First-principles data

Within r2SCAN, Y2W3Si4 (space group P21/c) is found to have a Fermi-level DOS projected onto Y 4d orbitals (per eV per Y atom) of 0.20, a Fermi-level DOS projected onto W 5d orbitals (per eV per W atom) of 0.52 and a Fermi-level DOS projected onto Si 3p orbitals (per eV per Si atom) of 0.067.
Sc5Pt4Al (space group P4/mmm) was studied in r2SCAN, where its Fermi-level DOS projected onto Sc 3d orbitals (per eV per Sc atom) equals 0.57, its Fermi-level DOS projected onto Pt 5d orbitals (per eV per Pt atom) equals 0.27 and its Fermi-level DOS projected onto Al 3p orbitals (per eV per Al atom) equals 0.28.
Within r2SCAN, orthorhombic AuV₃ (space group Cmmm, no. 65) is found to have a Fermi-level DOS projected onto V 3d orbitals (per eV per V atom) of 0.74 and a Fermi-level DOS projected onto Au 5d orbitals (per eV per Au atom) of 0.11.
tetragonal Ir₄TaLa₂Ge₃ (space group P-4m2, no. 115) was studied in r2SCAN, where its Fermi-level DOS projected onto La 5d orbitals (per eV per La atom) equals 0.81, its Fermi-level DOS projected onto La 4f orbitals (per eV per La atom) equals 0.11, its Fermi-level DOS projected onto Ta 5d orbitals (per eV per Ta atom) equals 1.59, its Fermi-level DOS projected onto Ir 5d orbitals (per eV per Ir atom) equals 0.37, its Fermi-level DOS projected onto Ge 4s orbitals (per eV per Ge atom) equals 0.034 and its Fermi-level DOS projected onto Ge 4p orbitals (per eV per Ge atom) equals 0.28.
Within r2SCAN, tetragonal NiBa₂Te₂F₂ (space group P-4m2, no. 115) is found to have a Fermi-level DOS projected onto Ba 5d orbitals (per eV per Ba atom) of 0.12, a Fermi-level DOS projected onto Ni 3d orbitals (per eV per Ni atom) of 1.16, a Fermi-level DOS projected onto Te 5s orbitals (per eV per Te atom) of 0.010, a Fermi-level DOS projected onto Te 5p orbitals (per eV per Te atom) of 0.70 and a Fermi-level DOS projected onto F 2p orbitals (per eV per F atom) of 0.011.
hexagonal Zn₂Rh₃Ca (space group P6/mmm, no. 191) was studied in r2SCAN, where its Fermi-level DOS projected onto Ca 3d orbitals (per eV per Ca atom) equals 0.093, its Fermi-level DOS projected onto Rh 4d orbitals (per eV per Rh atom) equals 1.44 and its Fermi-level DOS projected onto Zn 3d orbitals (per eV per Zn atom) equals 0.041.
orthorhombic Sn₂PdRh₃ (space group Cmmm, no. 65) was studied in r2SCAN, where its Fermi-level DOS projected onto Rh 4d orbitals (per eV per Rh atom) equals 0.71, its Fermi-level DOS projected onto Pd 4d orbitals (per eV per Pd atom) equals 0.56, its Fermi-level DOS projected onto Sn 5s orbitals (per eV per Sn atom) equals 0.065 and its Fermi-level DOS projected onto Sn 5p orbitals (per eV per Sn atom) equals 0.13.
Within r2SCAN, Y3Mg3CuZn2 (space group P-62m) is found to have a Fermi-level DOS projected onto Y 4d orbitals (per eV per Y atom) of 1.56, a Fermi-level DOS projected onto Cu 3d orbitals (per eV per Cu atom) of 0.058 and a Fermi-level DOS projected onto Zn 3d orbitals (per eV per Zn atom) of 0.015.
Ca2MgZn2 (space group Cmmm) was studied in r2SCAN, where its Fermi-level DOS projected onto Ca 3d orbitals (per eV per Ca atom) equals 0.72 and its Fermi-level DOS projected onto Zn 3d orbitals (per eV per Zn atom) equals 0.005.
orthorhombic YLaC (space group Pmmn, no. 59) was studied in r2SCAN+rVV10, where its Fermi-level DOS projected onto La 5d orbitals (per eV per La atom) equals 0.89, its Fermi-level DOS projected onto La 4f orbitals (per eV per La atom) equals 0.057, its Fermi-level DOS projected onto Y 4d orbitals (per eV per Y atom) equals 0.78 and its Fermi-level DOS projected onto C 2p orbitals (per eV per C atom) equals 0.12.
Within r2SCAN, rhombohedral AuPdCaBa (space group R3m, no. 160) is found to have a Fermi-level DOS projected onto Ba 5d orbitals (per eV per Ba atom) of 0.65, a Fermi-level DOS projected onto Ca 3d orbitals (per eV per Ca atom) of 0.32, a Fermi-level DOS projected onto Pd 4d orbitals (per eV per Pd atom) of 0.069 and a Fermi-level DOS projected onto Au 5d orbitals (per eV per Au atom) of 0.027.
orthorhombic Sc₄GeCSb (space group Cmcm, no. 63) was studied in r2SCAN, where its Fermi-level DOS projected onto Sc 3d orbitals (per eV per Sc atom) equals 1.08, its Fermi-level DOS projected onto Ge 4s orbitals (per eV per Ge atom) equals 0.008, its Fermi-level DOS projected onto Ge 4p orbitals (per eV per Ge atom) equals 0.090, its Fermi-level DOS projected onto C 2p orbitals (per eV per C atom) equals 0.049, its Fermi-level DOS projected onto Sb 5s orbitals (per eV per Sb atom) equals 0.007 and its Fermi-level DOS projected onto Sb 5p orbitals (per eV per Sb atom) equals 0.048.
Within r2SCAN, rhombohedral Al₈NbY₃ (space group R3m, no. 160) is found to have a Fermi-level DOS projected onto Y 4d orbitals (per eV per Y atom) of 0.65, a Fermi-level DOS projected onto Nb 4d orbitals (per eV per Nb atom) of 1.24 and a Fermi-level DOS projected onto Al 3p orbitals (per eV per Al atom) of 0.12.
hexagonal Ga₃Cu₃Pd (space group P6₃/m, no. 176) was studied in r2SCAN, where its Fermi-level DOS projected onto Pd 4d orbitals (per eV per Pd atom) equals 0.17, its Fermi-level DOS projected onto Cu 3d orbitals (per eV per Cu atom) equals 0.087, its Fermi-level DOS projected onto Ga 4s orbitals (per eV per Ga atom) equals 0.067 and its Fermi-level DOS projected onto Ga 4p orbitals (per eV per Ga atom) equals 0.25.
Within r2SCAN, orthorhombic WTa₁₁ (space group Cmmm, no. 65) is found to have a Fermi-level DOS projected onto Ta 5d orbitals (per eV per Ta atom) of 1.01 and a Fermi-level DOS projected onto W 5d orbitals (per eV per W atom) of 0.62.
Within r2SCAN, orthorhombic Ni₂PuGeH (space group Cmcm, no. 63) is found to have a Fermi-level DOS projected onto Pu 6d orbitals (per eV per Pu atom) of 0.34, a Fermi-level DOS projected onto Pu 5f orbitals (per eV per Pu atom) of 1.27, a Fermi-level DOS projected onto Ni 3d orbitals (per eV per Ni atom) of 0.37, a Fermi-level DOS projected onto Ge 4s orbitals (per eV per Ge atom) of 0.016, a Fermi-level DOS projected onto Ge 4p orbitals (per eV per Ge atom) of 0.30 and a Fermi-level DOS projected onto H 1s orbitals (per eV per H atom) of 0.023.
Within r2SCAN, monoclinic Ga₅Au₂Mg₄ (space group P2/m, no. 10) is found to have a Fermi-level DOS projected onto Au 5d orbitals (per eV per Au atom) of 0.052, a Fermi-level DOS projected onto Ga 4s orbitals (per eV per Ga atom) of 0.089 and a Fermi-level DOS projected onto Ga 4p orbitals (per eV per Ga atom) of 0.39.
In5Ga2Sn4 (space group C2/m) was studied in r2SCAN, where its Fermi-level DOS projected onto In 5s orbitals (per eV per In atom) equals 0.091, its Fermi-level DOS projected onto In 5p orbitals (per eV per In atom) equals 0.32, its Fermi-level DOS projected onto Ga 4s orbitals (per eV per Ga atom) equals 0.095, its Fermi-level DOS projected onto Ga 4p orbitals (per eV per Ga atom) equals 0.26, its Fermi-level DOS projected onto Sn 5s orbitals (per eV per Sn atom) equals 0.074 and its Fermi-level DOS projected onto Sn 5p orbitals (per eV per Sn atom) equals 0.36.
Within r2SCAN+rVV10, hexagonal Bi₂In₆Pd (space group P-62m, no. 189) is found to have a Fermi-level DOS projected onto Pd 4d orbitals (per eV per Pd atom) of 0.16, a Fermi-level DOS projected onto In 5s orbitals (per eV per In atom) of 0.14, a Fermi-level DOS projected onto In 5p orbitals (per eV per In atom) of 0.26, a Fermi-level DOS projected onto Bi 6s orbitals (per eV per Bi atom) of 0.056 and a Fermi-level DOS projected onto Bi 6p orbitals (per eV per Bi atom) of 0.40.
rhombohedral InIr₈La₃ (space group R3m, no. 160) was studied in r2SCAN, where its Fermi-level DOS projected onto La 5d orbitals (per eV per La atom) equals 0.46, its Fermi-level DOS projected onto La 4f orbitals (per eV per La atom) equals 0.083, its Fermi-level DOS projected onto Ir 5d orbitals (per eV per Ir atom) equals 1.39, its Fermi-level DOS projected onto In 5s orbitals (per eV per In atom) equals 0.44 and its Fermi-level DOS projected onto In 5p orbitals (per eV per In atom) equals 0.17.
Chevrel-phase Mo₆TbS₈ was studied in r2SCAN, where its Fermi-level DOS projected onto Tb 5d orbitals (per eV per Tb atom) equals 0.14, its Fermi-level DOS projected onto Mo 4d orbitals (per eV per Mo atom) equals 0.64 and its Fermi-level DOS projected onto S 3p orbitals (per eV per S atom) equals 0.17.
Within r2SCAN, monoclinic Co₃ScSi₂ (space group C2/m, no. 12) is found to have a Fermi-level DOS projected onto Sc 3d orbitals (per eV per Sc atom) of 0.39, a Fermi-level DOS projected onto Co 3d orbitals (per eV per Co atom) of 0.52 and a Fermi-level DOS projected onto Si 3p orbitals (per eV per Si atom) of 0.18.
Within r2SCAN, orthorhombic Mo₄N₃ (space group Imm2, no. 44) is found to have a Fermi-level DOS projected onto Mo 4d orbitals (per eV per Mo atom) of 0.59 and a Fermi-level DOS projected onto N 2p orbitals (per eV per N atom) of 0.13.
TaPd9Sb2 (space group P4/mmm) was studied in r2SCAN, where its Fermi-level DOS projected onto Ta 5d orbitals (per eV per Ta atom) equals 0.66, its Fermi-level DOS projected onto Pd 4d orbitals (per eV per Pd atom) equals 0.48, its Fermi-level DOS projected onto Sb 5s orbitals (per eV per Sb atom) equals 0.059 and its Fermi-level DOS projected onto Sb 5p orbitals (per eV per Sb atom) equals 1.15.